Relaxed structures from a DFT study of these cases:
- an N dangling bond (backed by two Si and one Ga) with added F near the interface of Si3N4 on the polar faces of GaN
- an N dangling bond (backed by two Si and one Ga) near the interface of Si3N4 on the polar faces of GaN

They can include metastable forms and reference structures, such as a clean host or a free molecule. Learned potentials proposed many of the starting structures, and made any amorphous part.

A periodic cell (FGa75H20N146Si50, charge -2), relaxed in r2SCAN:
292
Lattice="11.4786 0 0 -0.4415 11.4701 0 -0.2932 -0.2245 23.9293" pbc="T T T"
H 7.228 10.295 0.019
N 10.161 1.231 0.437
N 0.033 6.627 0.542
N 9.184 4.405 0.683
N 1.685 0.427 0.829
N 6.992 1.96 0.788
N 3.837 2.712 0.838
N 0.762 3.566 0.831
N 6.134 4.978 0.766
N 2.167 8.852 0.821
N 10.537 9.631 0.774
N 4.301 11.087 0.782
N 3.058 5.773 0.855
N 8.302 7.352 0.92
N 5.263 8.074 0.888
N 7.414 10.4 1.006
Ga 8.736 2.495 1.247
Ga 10.133 7.835 1.345
Ga 9.23 10.968 1.309
Ga 6.527 0.27 1.448
Ga 0.403 1.675 1.352
Ga 5.692 3.167 1.405
Ga 10.95 4.872 1.417
Ga 4.752 6.256 1.413
Ga 1.784 7.024 1.363
Ga 0.84 10.177 1.379
Ga 3.37 0.897 1.45
Ga 2.583 4.083 1.463
Ga 7.846 5.557 1.46
Ga 3.915 9.334 1.488
Ga 6.997 8.61 1.556
N 0.353 1.729 3.325
N 8.792 2.495 3.258
N 10.964 4.822 3.332
N 1.69 7.079 3.341
N 10.102 7.837 3.302
N 0.811 10.11 3.348
N 9.216 10.926 3.286
N 6.53 0.187 3.396
N 3.471 0.936 3.396
N 5.653 3.249 3.361
N 2.568 3.992 3.399
N 7.873 5.541 3.374
N 4.813 6.307 3.378
N 3.906 9.353 3.403
N 6.999 8.602 3.456
Ga 1.679 0.436 3.986
Ga 10.086 1.225 3.987
Ga 7.01 1.986 3.965
Ga 3.899 2.722 4.027
Ga 0.8 3.497 3.995
Ga 9.207 4.256 3.982
Ga 6.101 5.018 4.021
Ga 3.021 5.796 3.986
Ga -0.055 6.592 4.015
Ga 8.348 7.324 4.021
Ga 2.118 8.85 4.022
Ga 10.527 9.636 3.976
Ga 7.453 10.416 4.01
Ga 5.226 8.073 4.059
Ga 4.34 11.145 4.058
N 1.685 0.433 5.945
N 10.08 1.204 5.938
N 7.003 1.97 5.927
N 0.803 3.49 5.938
N 9.207 4.257 5.921
N 3.018 5.79 5.937
N -0.072 6.567 5.949
N 10.523 9.63 5.928
N 3.9 2.723 5.966
N 6.114 5.015 5.952
N 8.337 7.327 5.953
N 5.223 8.082 5.984
N 2.125 8.856 5.961
N 7.448 10.396 5.954
N 4.338 11.14 5.993
Ga 6.554 0.191 6.609
Ga 3.44 0.947 6.626
Ga 0.37 1.704 6.613
Ga 8.76 2.478 6.596
Ga 5.669 3.228 6.601
Ga 2.572 4.004 6.6
Ga 10.972 4.772 6.591
Ga 7.882 5.533 6.577
Ga 4.784 6.282 6.601
Ga 1.704 7.065 6.602
Ga 10.098 7.859 6.612
Ga 6.999 8.606 6.589
Ga 3.887 9.351 6.623
Ga 0.804 10.129 6.63
Ga 9.211 10.893 6.618
N 8.754 2.479 8.535
N 5.662 3.218 8.539
N 2.571 3.993 8.536
N 10.983 4.767 8.517
N 7.88 5.542 8.503
N 4.796 6.269 8.529
N 1.706 7.059 8.527
N 10.099 7.88 8.546
N 6.99 8.607 8.522
N 6.539 0.174 8.559
N 3.439 0.942 8.568
N 0.373 1.678 8.555
N 3.881 9.331 8.553
N 0.81 10.114 8.587
N 9.206 10.883 8.567
Ga 8.329 7.33 9.144
Ga 10.077 1.205 9.207
Ga 6.99 1.962 9.201
Ga 3.887 2.731 9.226
Ga 0.812 3.471 9.222
Ga 9.215 4.285 9.169
Ga 6.129 4.997 9.176
Ga 3.016 5.777 9.198
Ga -0.067 6.565 9.172
Ga 5.227 8.058 9.155
Ga 2.12 8.818 9.249
Ga 7.437 10.377 9.202
Ga 4.308 11.117 9.191
Ga 1.696 0.414 9.283
Ga 10.538 9.65 9.303
N 8.324 7.358 11.05
N 10.034 1.211 11.138
N 0.804 3.404 11.128
N 9.201 4.322 11.071
N 6.147 4.961 11.116
N 3.054 5.792 11.102
N -0.093 6.615 11.058
N 5.243 8.031 11.082
N 4.272 11.064 11.121
N 1.716 0.381 11.248
N 6.987 1.936 11.153
N 3.903 2.721 11.163
N 2.133 8.784 11.19
N 7.418 10.376 11.16
N 10.543 9.719 11.317
Ga 6.467 0.139 11.726
Ga 8.77 2.562 11.721
Ga 4.801 6.226 11.717
Ga 6.987 8.572 11.718
Ga 0.345 1.675 11.825
Ga 5.663 3.194 11.783
Ga 11.012 4.819 11.819
Ga 7.879 5.598 11.758
Ga 10.084 7.861 11.764
Ga 3.909 9.247 11.756
Ga 3.476 0.943 11.869
Ga 2.588 4.04 11.932
Ga 1.647 6.956 11.881
Ga 9.118 10.975 11.882
Ga 0.928 10.069 12.012
F 1.268 5.126 12.77
H 3.747 1.102 13.441
H 0.209 1.512 13.369
N 6.115 0.003 13.564
N 8.836 2.971 13.57
N 10.577 5.255 13.634
N 4.988 6.107 13.621
N 6.943 8.326 13.614
N 7.92 5.783 13.691
N 9.931 7.876 13.657
N 3.13 4.117 13.825
N 1.29 7.277 13.786
N 4.033 8.685 13.754
N 9.022 -0.005 13.936
N 5.667 3.111 13.878
H 6.665 3.306 14.04
N 1.616 9.913 13.954
Si 9.087 4.621 14.112
H 4.248 9.627 14.116
Si 8.349 7.42 14.15
Si 5.467 7.617 14.201
H 0.4 2.881 14.331
Si -0.309 6.767 14.253
Si 4.653 4.615 14.382
Si 2.337 8.387 14.494
H 9.332 10.984 14.484
Si 5.63 1.332 14.601
Si 6.969 11.156 14.632
Si 8.819 1.733 14.722
N 0.587 3.432 15.167
Si 2.212 3.912 15.236
Si 0.905 10.65 15.244
N 7.264 1.339 15.335
N 1.543 0.845 15.523
N 10.678 10.698 15.66
N 9.117 4.307 15.792
N 4.668 0.456 15.925
N 10.107 1.88 15.879
N 3.396 2.744 15.912
N 5.668 7.656 15.918
N 8.443 7.845 15.875
N -0.403 6.792 16.032
N 6.591 10.165 15.951
Si 10.618 3.527 16.104
N 4.782 4.823 16.126
N 2.79 8.082 16.19
Si -0.084 0.869 16.256
Si 3.039 1.185 16.303
H 8.98 5.108 16.394
N 1.996 5.273 16.391
Si 7.024 8.575 16.452
Si 9.799 7.584 16.89
Si 4.357 7.945 16.913
N 1.278 10.061 16.9
Si 5.276 10.864 16.928
Si 4.572 3.34 17.01
H 6.437 2.044 17.081
Si 0.521 5.765 17.122
Si 3.483 5.387 17.199
Si -0.382 10.231 17.273
N 11.076 4.23 17.588
Si 2.499 9.195 17.598
N 4.246 9.591 17.562
N 5.724 2.352 17.751
H 6.797 6.059 17.862
N 10.297 8.938 17.927
N -0.155 0.344 17.992
N 2.611 1.336 17.959
N 9.387 6.454 18.106
N 4.07 6.702 18.109
N 6.87 0.112 18.192
N 3.524 4.011 18.229
N 7.08 8.759 18.17
H 2.028 0.614 18.35
H 8.79 2.144 18.55
N 0.611 6.753 18.588
Si 7.924 6 18.805
Si 2.68 2.736 18.938
Si 7.381 10.351 18.887
Si 10.068 3.899 19.013
N 9.633 2.217 19.117
Si 5.944 1.267 19.164
N 8.353 4.433 19.337
N 2.108 8.86 19.343
Si 10.359 0.699 19.401
Si 10.571 6.516 19.363
N 8.985 10.677 19.511
Si 10.122 9.303 19.63
Si 6.501 8.123 19.729
Si 4.274 6.278 19.822
Si 1.606 7.273 19.933
N 4.989 -0.057 19.971
N 1.295 3.03 19.96
N 10.925 4.978 20.068
N 3.794 2.315 20.157
N 5.434 4.907 20.186
N 2.565 5.866 20.282
N 7.501 6.865 20.268
N 9.911 7.78 20.319
N 4.895 7.923 20.289
N 6.645 9.752 20.329
N 6.399 2.474 20.389
Si 7.12 4.038 20.436
N 2.147 0.319 20.526
Si 1.119 4.657 20.6
N -0.025 9.896 20.603
Si 1.719 10.066 20.589
Si 3.779 0.748 20.803
Si 4.897 3.372 20.764
Si 4.785 9.738 20.808
Si 1.131 1.605 21.047
N 10.987 0.949 21.128
H -0.388 10.712 21.11
Si 8.705 7.383 21.468
H 0.163 8.236 21.527
N 0.709 7.375 21.572
N 3.142 9.874 21.686
Si 7.267 10.097 21.921
N 8.364 0.29 22.148
N 7.369 4.304 22.179
N 0.773 4.831 22.316
N 8.218 8.754 22.331
N 4.522 3.64 22.426
N 9.551 6.032 22.365
N 5.536 10.146 22.415
H 7.565 0.828 22.505
N 4.081 0.938 22.483
Si 9.806 1.263 22.489
N 1.676 2.304 22.536
N 10.122 3.038 22.522
H 5.503 6.125 22.575
Si -0.159 6.241 22.645
Si 8.973 4.401 22.835
Si 5.793 4.724 22.944
Si 3.429 2.407 23.045
Si 0.383 3.355 23.038
Si 4.053 10.825 22.961
H 1.932 8.623 23.729
H 10.165 9.387 23.682
H 7.956 7.28 23.839
H 5.008 7.904 23.797

A periodic cell (FGa75H20N146Si50), relaxed in r2SCAN:
292
Lattice="11.4786 0 0 -0.4415 11.4701 0 -0.2932 -0.2245 23.9293" pbc="T T T"
H 7.235 10.294 0.022
N 10.159 1.231 0.442
N 0.031 6.627 0.548
N 9.181 4.404 0.689
N 1.684 0.429 0.838
N 6.99 1.963 0.796
N 3.836 2.712 0.842
N 0.76 3.564 0.839
N 6.129 4.979 0.769
N 2.166 8.854 0.828
N 10.536 9.632 0.779
N 4.301 11.089 0.783
N 3.055 5.774 0.866
N 8.3 7.352 0.928
N 5.262 8.076 0.892
N 7.413 10.401 1.01
Ga 8.736 2.496 1.248
Ga 10.131 7.837 1.346
Ga 9.229 10.97 1.31
Ga 6.526 0.271 1.447
Ga 0.4 1.676 1.356
Ga 5.689 3.169 1.408
Ga 10.948 4.873 1.42
Ga 4.75 6.26 1.414
Ga 1.782 7.027 1.364
Ga 0.839 10.179 1.38
Ga 3.37 0.899 1.452
Ga 2.581 4.083 1.465
Ga 7.843 5.558 1.462
Ga 3.914 9.336 1.49
Ga 6.995 8.612 1.558
N 0.353 1.736 3.333
N 8.792 2.5 3.266
N 10.964 4.828 3.34
N 1.689 7.086 3.349
N 10.102 7.842 3.308
N 9.216 10.932 3.291
N 6.529 0.192 3.4
N 3.471 0.942 3.402
N 5.651 3.256 3.367
N 2.567 3.997 3.407
N 7.871 5.545 3.381
N 4.812 6.313 3.383
N 3.906 9.359 3.41
N 0.811 10.117 3.355
N 6.998 8.608 3.462
Ga 1.679 0.444 3.981
Ga 10.087 1.23 3.983
Ga 7.008 1.991 3.956
Ga 3.898 2.728 4.024
Ga 0.799 3.503 3.994
Ga 9.206 4.261 3.979
Ga 6.097 5.024 4.019
Ga 3.021 5.803 3.978
Ga -0.055 6.598 4.012
Ga 8.347 7.331 4.013
Ga 2.118 8.858 4.017
Ga 10.527 9.643 3.97
Ga 7.453 10.422 4.003
Ga 5.225 8.078 4.057
Ga 4.34 11.152 4.053
N 10.087 1.214 5.946
N 7.001 1.978 5.928
N 0.804 3.502 5.95
N 9.207 4.266 5.93
N 3.019 5.799 5.942
N 10.525 9.642 5.931
N 1.685 0.447 5.953
N 3.899 2.733 5.974
N 6.108 5.024 5.96
N -0.07 6.578 5.959
N 8.338 7.338 5.954
N 5.222 8.087 5.991
N 2.126 8.869 5.966
N 7.449 10.406 5.956
N 4.338 11.151 5.997
Ga 6.555 0.2 6.597
Ga 3.441 0.958 6.619
Ga 0.374 1.718 6.61
Ga 8.757 2.48 6.577
Ga 5.669 3.235 6.591
Ga 2.576 4.017 6.589
Ga 10.973 4.782 6.58
Ga 7.876 5.547 6.557
Ga 4.778 6.291 6.6
Ga 1.711 7.078 6.587
Ga 10.097 7.873 6.594
Ga 6.999 8.617 6.576
Ga 3.89 9.363 6.611
Ga 0.805 10.143 6.617
Ga 9.211 10.903 6.606
N 8.751 2.478 8.529
N 5.663 3.226 8.545
N 2.58 4.011 8.543
N 10.981 4.784 8.533
N 7.87 5.559 8.494
N 4.781 6.277 8.549
N 1.718 7.079 8.529
N 10.102 7.9 8.543
N 6.991 8.616 8.52
N 6.542 0.182 8.56
N 3.441 0.958 8.575
N 0.382 1.707 8.577
N 3.888 9.346 8.551
N 0.814 10.138 8.589
N 9.208 10.899 8.567
Ga 9.188 4.283 9.1
Ga -0.056 6.602 9.116
Ga 8.33 7.345 9.118
Ga 5.229 8.07 9.142
Ga 10.083 1.215 9.192
Ga 6.986 1.966 9.188
Ga 3.891 2.742 9.217
Ga 0.834 3.494 9.199
Ga 6.122 5.007 9.159
Ga 3.006 5.787 9.203
Ga 2.131 8.849 9.221
Ga 7.439 10.386 9.188
Ga 4.312 11.131 9.175
Ga 1.702 0.433 9.282
Ga 10.542 9.674 9.28
N 9.169 4.314 11.026
N -0.063 6.637 11.04
N 8.345 7.362 11.037
N 10.059 1.229 11.135
N 6.14 4.973 11.113
N 5.241 8.029 11.079
N 4.271 11.08 11.111
N 6.985 1.945 11.158
N 3.886 2.749 11.173
N 0.818 3.515 11.163
N 2.995 5.787 11.155
N 2.141 8.82 11.178
N 7.427 10.377 11.157
N 1.713 0.422 11.268
N 10.554 9.736 11.311
Ga 10.933 4.858 11.529
Ga 6.471 0.137 11.716
Ga 8.766 2.543 11.695
Ga 7.872 5.609 11.712
Ga 4.791 6.233 11.713
Ga 10.089 7.896 11.727
Ga 6.993 8.57 11.704
Ga 3.929 9.268 11.75
Ga 0.348 1.722 11.842
Ga 5.659 3.204 11.779
Ga 1.668 7.04 11.819
Ga 3.487 0.955 11.865
Ga 2.58 4.037 11.936
Ga 9.124 10.987 11.872
Ga 0.929 10.097 12.01
H 3.787 1.108 13.447
H 0.225 1.59 13.385
N 6.096 -0.041 13.545
F 0.504 4.542 13.523
N 10.689 5.316 13.523
N 8.952 2.921 13.554
N 8.147 5.767 13.628
N 5.019 6.066 13.609
N 9.988 7.867 13.635
N 6.977 8.249 13.593
N 1.388 7.13 13.743
N 4.061 8.652 13.742
N 2.956 4.211 13.825
N 9.024 -0.036 13.933
N 5.584 3.11 13.863
N 1.575 9.796 13.953
H 6.557 3.348 14.085
Si 9.139 4.515 14.119
H 4.274 9.59 14.12
Si 8.405 7.425 14.161
Si 5.491 7.579 14.203
Si -0.225 6.909 14.293
Si 4.554 4.61 14.369
Si 2.389 8.325 14.484
H 9.329 10.949 14.49
Si 5.587 1.299 14.569
H 0.443 2.625 14.579
Si 6.954 11.148 14.616
Si 8.83 1.676 14.718
N 7.244 1.349 15.266
Si 2.173 3.859 15.313
Si 0.907 10.572 15.254
N 0.596 3.19 15.416
N 1.581 0.761 15.489
N 10.684 10.672 15.664
N 9.187 4.306 15.781
N 4.669 0.43 15.91
N 10.049 1.801 15.934
N 3.405 2.715 15.87
N 5.692 7.631 15.913
N 8.467 7.851 15.864
N 6.59 10.155 15.931
N -0.393 6.797 16.027
N 4.716 4.823 16.098
Si 10.585 3.42 16.239
N 2.806 8.03 16.171
Si -0.051 0.854 16.253
Si 3.05 1.151 16.289
H 9.048 5.12 16.367
N 1.947 5.239 16.411
Si 7.034 8.573 16.451
Si 9.8 7.595 16.916
Si 4.373 7.915 16.908
N 1.274 9.999 16.9
Si 5.277 10.846 16.927
Si 4.557 3.333 16.999
H 6.429 2.039 17.065
Si 3.447 5.381 17.208
Si 0.49 5.74 17.164
Si -0.378 10.224 17.288
N 4.247 9.563 17.538
N 11.033 4.233 17.649
Si 2.504 9.155 17.609
N 5.715 2.35 17.729
N 2.606 1.333 17.934
H 6.806 6.043 17.855
N 10.294 8.935 17.937
N -0.13 0.341 17.994
N 9.39 6.448 18.104
N 4.061 6.687 18.108
N 6.859 0.107 18.176
N 3.504 3.991 18.209
N 7.088 8.758 18.162
H 2.045 0.6 18.341
N 0.602 6.748 18.595
H 8.735 2.147 18.674
Si 7.924 5.994 18.811
Si 2.672 2.719 18.938
Si 7.381 10.354 18.885
N 9.638 2.212 19.136
Si 10.053 3.894 19.084
Si 5.927 1.265 19.158
N 2.111 8.843 19.346
Si 10.371 0.693 19.41
N 8.351 4.431 19.354
Si 10.566 6.515 19.384
N 8.987 10.679 19.502
Si 10.116 9.302 19.646
Si 6.503 8.123 19.73
Si 4.276 6.273 19.832
Si 1.604 7.265 19.95
N 4.983 -0.068 19.958
N 1.295 3.025 19.964
N 3.806 2.298 20.134
N 10.926 4.986 20.102
N 5.427 4.899 20.177
N 2.564 5.856 20.279
N 7.498 6.862 20.265
N 9.901 7.779 20.325
N 4.895 7.921 20.279
N 6.647 9.752 20.323
N 6.399 2.47 20.378
Si 7.11 4.037 20.448
N 2.146 0.316 20.515
Si 1.127 4.651 20.62
N -0.024 9.89 20.603
Si 1.72 10.061 20.589
Si 3.779 0.737 20.802
Si 4.893 3.364 20.762
Si 4.783 9.734 20.809
N 10.991 0.937 21.135
Si 1.132 1.596 21.056
H -0.383 10.706 21.116
Si 8.698 7.378 21.48
H 0.166 8.233 21.532
N 0.705 7.368 21.572
N 3.141 9.874 21.682
Si 7.263 10.097 21.923
N 8.363 0.289 22.146
N 7.361 4.301 22.185
N 0.779 4.828 22.332
N 8.21 8.752 22.332
N 4.515 3.636 22.421
N 9.545 6.029 22.372
N 5.533 10.145 22.41
H 7.562 0.829 22.498
N 4.08 0.936 22.479
Si 9.804 1.26 22.496
N 1.675 2.299 22.54
N 10.12 3.035 22.522
H 5.494 6.12 22.572
Si -0.162 6.235 22.654
Si 8.968 4.397 22.843
Si 5.784 4.722 22.949
Si 3.427 2.403 23.049
Si 0.381 3.35 23.046
Si 4.052 10.824 22.963
H 1.931 8.626 23.735
H 10.167 9.39 23.687
H 7.952 7.278 23.847
H 5.007 7.906 23.802

A periodic cell (FGa75H20N146Si50, charge +1, net moment 1 μB), relaxed in r2SCAN:
292
Lattice="11.4786 0 0 -0.4415 11.4701 0 -0.2932 -0.2245 23.9293" pbc="T T T"
H 7.239 10.281 0.025
N 10.158 1.231 0.441
N 0.031 6.628 0.55
N 9.18 4.404 0.691
N 1.684 0.429 0.835
N 6.989 1.963 0.794
N 3.836 2.712 0.843
N 0.76 3.564 0.84
N 6.127 4.978 0.773
N 2.166 8.853 0.829
N 10.536 9.631 0.781
N 4.298 11.091 0.783
N 3.055 5.773 0.866
N 8.3 7.351 0.933
N 5.262 8.076 0.896
N 7.413 10.399 1.012
Ga 8.734 2.495 1.251
Ga 10.131 7.837 1.349
Ga 9.229 10.967 1.311
Ga 6.528 0.27 1.447
Ga 0.401 1.674 1.357
Ga 5.689 3.167 1.412
Ga 10.948 4.871 1.424
Ga 4.748 6.26 1.419
Ga 1.783 7.026 1.367
Ga 0.839 10.179 1.38
Ga 3.368 0.899 1.456
Ga 2.581 4.084 1.469
Ga 7.842 5.557 1.467
Ga 3.914 9.335 1.491
Ga 6.995 8.61 1.563
N 0.353 1.732 3.334
N 8.792 2.496 3.268
N 10.964 4.824 3.343
N 10.103 7.839 3.311
N 9.217 10.928 3.292
N 6.53 0.188 3.4
N 3.472 0.939 3.405
N 5.652 3.252 3.371
N 2.568 3.994 3.411
N 7.87 5.541 3.386
N 4.812 6.309 3.388
N 1.691 7.082 3.352
N 3.907 9.356 3.411
N 0.813 10.114 3.356
N 6.998 8.604 3.467
Ga 1.679 0.44 3.98
Ga 10.088 1.226 3.982
Ga 7.009 1.987 3.957
Ga 3.899 2.724 4.025
Ga 0.8 3.5 3.994
Ga 9.207 4.258 3.979
Ga 6.097 5.021 4.021
Ga 3.022 5.799 3.981
Ga -0.054 6.595 4.013
Ga 8.348 7.327 4.015
Ga 2.119 8.854 4.017
Ga 10.528 9.639 3.969
Ga 7.453 10.419 4.003
Ga 5.225 8.075 4.058
Ga 4.341 11.148 4.053
N 10.088 1.208 5.946
N 7.002 1.973 5.931
N 9.209 4.26 5.933
N 3.02 5.793 5.947
N 10.527 9.635 5.932
N 1.687 0.441 5.954
N 3.901 2.728 5.978
N 0.806 3.496 5.953
N 6.109 5.019 5.966
N -0.068 6.572 5.962
N 8.34 7.331 5.957
N 5.223 8.08 5.995
N 2.128 8.862 5.969
N 7.45 10.4 5.958
N 4.34 11.145 6
Ga 6.557 0.194 6.594
Ga 3.442 0.95 6.614
Ga 0.375 1.71 6.604
Ga 8.759 2.474 6.574
Ga 5.671 3.229 6.59
Ga 2.578 4.01 6.586
Ga 10.974 4.777 6.577
Ga 7.878 5.541 6.556
Ga 4.779 6.285 6.601
Ga 1.713 7.072 6.587
Ga 10.099 7.867 6.591
Ga 7 8.611 6.573
Ga 3.891 9.356 6.608
Ga 0.807 10.137 6.612
Ga 9.213 10.897 6.601
N 8.755 2.47 8.53
N 2.583 4.001 8.548
N 10.984 4.777 8.535
N 7.872 5.551 8.498
N 1.722 7.069 8.536
N 10.105 7.891 8.544
N 6.993 8.606 8.521
N 6.545 0.174 8.561
N 3.443 0.949 8.576
N 0.383 1.696 8.575
N 5.666 3.219 8.551
N 4.781 6.268 8.558
N 3.89 9.337 8.552
N 0.817 10.13 8.59
N 9.211 10.89 8.566
Ga 9.19 4.274 9.095
Ga -0.054 6.594 9.113
Ga 8.334 7.337 9.114
Ga 5.231 8.063 9.137
Ga 10.085 1.206 9.186
Ga 6.992 1.956 9.182
Ga 3.895 2.729 9.204
Ga 0.831 3.482 9.184
Ga 6.126 5.001 9.155
Ga 3.007 5.777 9.2
Ga 2.133 8.842 9.216
Ga 7.443 10.376 9.179
Ga 4.316 11.122 9.166
Ga 1.704 0.424 9.275
Ga 10.545 9.665 9.271
N 9.175 4.305 11.027
N -0.059 6.628 11.043
N 8.349 7.354 11.036
N 10.063 1.219 11.133
N 6.145 4.967 11.121
N 5.242 8.018 11.081
N 4.276 11.069 11.108
N 6.991 1.935 11.161
N 3.894 2.733 11.177
N 0.819 3.498 11.155
N 2.996 5.769 11.176
N 2.144 8.809 11.18
N 7.433 10.365 11.153
N 1.717 0.413 11.27
N 10.558 9.725 11.308
Ga 10.938 4.849 11.522
Ga 6.479 0.123 11.702
Ga 8.773 2.534 11.691
Ga 7.884 5.601 11.706
Ga 4.797 6.226 11.707
Ga 10.091 7.888 11.723
Ga 6.997 8.561 11.697
Ga 3.93 9.259 11.741
Ga 0.348 1.707 11.838
Ga 5.67 3.197 11.76
Ga 1.665 7.036 11.819
Ga 3.494 0.933 11.856
Ga 2.58 4.004 11.879
Ga 9.13 10.974 11.86
Ga 0.927 10.087 12.001
H 3.815 1.111 13.442
H 0.232 1.607 13.386
N 6.108 -0.06 13.534
F 0.544 4.558 13.493
N 10.701 5.314 13.529
N 8.955 2.915 13.553
N 8.156 5.762 13.628
N 4.994 6.066 13.619
N 9.992 7.863 13.635
N 6.975 8.237 13.59
N 4.059 8.652 13.743
N 1.402 7.115 13.755
N 9.034 -0.044 13.931
N 5.59 3.108 13.884
N 2.986 4.17 13.87
N 1.567 9.79 13.955
H 6.573 3.334 14.083
Si 9.144 4.506 14.121
H 4.276 9.593 14.112
Si 8.408 7.422 14.162
Si 5.487 7.589 14.206
Si -0.223 6.909 14.298
Si 4.617 4.611 14.402
Si 5.612 1.28 14.544
Si 2.391 8.328 14.489
H 9.339 10.939 14.485
H 0.422 2.66 14.569
Si 6.967 11.133 14.607
Si 8.836 1.666 14.711
N 7.249 1.338 15.254
Si 0.899 10.574 15.25
N 0.556 3.233 15.404
Si 2.105 3.917 15.364
N 1.565 0.774 15.475
N 10.68 10.669 15.67
N 9.162 4.305 15.787
N 4.663 0.47 15.888
N 10.042 1.803 15.939
N 3.34 2.777 15.882
N 5.689 7.633 15.915
N 8.463 7.856 15.864
N 6.583 10.156 15.928
N -0.4 6.807 16.031
N 4.739 4.832 16.116
N 2.805 8.033 16.177
Si -0.072 0.845 16.257
Si 3.04 1.157 16.254
Si 10.556 3.427 16.255
H 9.018 5.125 16.363
N 1.941 5.28 16.427
Si 7.031 8.576 16.455
Si 9.793 7.604 16.923
Si 4.374 7.934 16.911
N 1.278 10.015 16.896
Si 5.279 10.865 16.922
Si 4.576 3.357 17.015
H 6.434 2.049 17.063
Si 3.45 5.409 17.221
Si 0.467 5.763 17.182
Si -0.373 10.225 17.296
N 4.241 9.586 17.523
Si 2.502 9.167 17.613
N 5.71 2.35 17.721
N 11.029 4.245 17.653
N 2.607 1.359 17.904
H 6.808 6.048 17.854
N 10.294 8.941 17.942
N -0.119 0.347 17.997
N 9.389 6.456 18.111
N 4.071 6.705 18.114
N 6.854 0.119 18.171
H 1.964 0.657 18.25
N 3.494 3.995 18.19
N 7.083 8.765 18.162
N 0.594 6.762 18.604
H 8.724 2.156 18.701
Si 7.922 6.001 18.815
Si 2.67 2.721 18.944
Si 7.377 10.363 18.885
N 9.644 2.22 19.127
Si 10.05 3.904 19.093
Si 5.919 1.268 19.168
N 2.111 8.852 19.342
Si 10.371 0.701 19.415
N 8.351 4.437 19.357
Si 10.56 6.526 19.399
N 8.985 10.69 19.495
Si 6.505 8.132 19.736
Si 10.111 9.312 19.652
Si 4.28 6.287 19.846
N 4.982 -0.065 19.954
N 1.299 3.033 19.962
Si 1.602 7.275 19.956
N 3.825 2.297 20.109
N 10.928 4.994 20.105
N 5.421 4.902 20.165
N 2.565 5.863 20.27
N 7.494 6.866 20.267
N 9.893 7.79 20.333
N 4.895 7.932 20.283
N 6.647 9.762 20.323
N 6.404 2.477 20.372
N 2.145 0.33 20.492
Si 7.114 4.042 20.454
Si 1.126 4.659 20.627
N -0.024 9.899 20.6
Si 1.719 10.074 20.582
Si 3.777 0.738 20.799
Si 4.896 3.367 20.765
Si 4.781 9.743 20.813
N 10.991 0.942 21.134
Si 1.13 1.6 21.058
H -0.384 10.712 21.118
Si 8.692 7.384 21.49
H 0.168 8.239 21.535
N 0.704 7.372 21.57
N 3.135 9.889 21.675
Si 7.259 10.107 21.927
N 8.36 0.297 22.144
N 7.358 4.306 22.186
N 0.78 4.832 22.334
N 8.201 8.759 22.334
N 4.512 3.638 22.418
N 9.544 6.034 22.373
N 5.527 10.155 22.407
H 7.562 0.836 22.505
N 4.076 0.944 22.473
Si 9.802 1.264 22.504
N 1.675 2.304 22.537
N 10.12 3.04 22.521
H 5.487 6.118 22.571
Si -0.163 6.239 22.661
Si 8.967 4.401 22.848
Si 0.38 3.354 23.05
Si 5.781 4.723 22.957
Si 4.048 10.832 22.966
Si 3.425 2.406 23.054
H 1.931 8.624 23.737
H 10.169 9.389 23.689
H 5.008 7.902 23.805
H 7.949 7.275 23.852
